Compound & System & Functional & Remark & Result \\
\hline
isolated neutral V–V diatomic system & lowest electronic state found, relative to the separate atoms & scalar-relativistic CCSD(T) & not checked against measurements & interatomic potential energy U(r) at r = 0.6 Å 527.3 eV; interatomic potential energy U(r) at r = 0.7 Å 281.2 eV; interatomic potential energy U(r) at r = 0.8 Å 156.2 eV; interatomic potential energy U(r) at r = 0.9 Å 89.01 eV; interatomic potential energy U(r) at r = 1 Å 51.15 eV; interatomic potential energy U(r) at r = 1.1 Å 28.41 eV \\
nitrogen–iridium neutral-atom pair in isolation & lowest electronic state found, relative to the separate atoms & scalar-relativistic LDA & not checked against measurements & interatomic potential energy U(r) at r = 0.2 Å 8440.0 eV; interatomic potential energy U(r) at r = 0.25 Å 5184.2 eV; interatomic potential energy U(r) at r = 0.3 Å 3374.0 eV; interatomic potential energy U(r) at r = 0.35 Å 2259.0 eV; interatomic potential energy U(r) at r = 0.4 Å 1558.9 eV; interatomic potential energy U(r) at r = 0.45 Å 1108.5 eV \\
chromium–iridium neutral-atom pair in isolation & lowest electronic state found, relative to the separate atoms & scalar-relativistic ωB97M-V & not checked against measurements & interatomic potential energy U(r) at r = 0.3 Å 10210.9 eV; interatomic potential energy U(r) at r = 0.35 Å 6795.6 eV; interatomic potential energy U(r) at r = 0.4 Å 4619.6 eV; interatomic potential energy U(r) at r = 0.45 Å 3229.7 eV; interatomic potential energy U(r) at r = 0.5 Å 2323.5 eV; interatomic potential energy U(r) at r = 0.6 Å 1268.0 eV \\
rhodium–lutetium neutral-atom pair in isolation & lowest electronic state found, relative to the separate atoms & scalar-relativistic ωB97M-V & not checked against measurements & interatomic potential energy U(r) at r = 0.35 Å 10621.8 eV; interatomic potential energy U(r) at r = 0.4 Å 7252.7 eV; interatomic potential energy U(r) at r = 0.45 Å 5054.4 eV; interatomic potential energy U(r) at r = 0.5 Å 3539.0 eV; interatomic potential energy U(r) at r = 0.6 Å 1862.2 eV; interatomic potential energy U(r) at r = 0.7 Å 1052.3 eV \\